[r2SCAN+rVV10] AgBiSe2 (P-3m1): occupied Se 4p band centre relative to the VBM = -2.81 eV